First-principles data

MnSn2 in I4/mcm, +2.4% biaxial strain in the (110) plane; r²SCAN; magnetic moment per atom: 1.17 μ_B/atom
MnTe in P4<sub>2</sub>/mnm, #136; HSE (remark: not the ground state); magnetic moment per atom: 2.50 μ_B/atom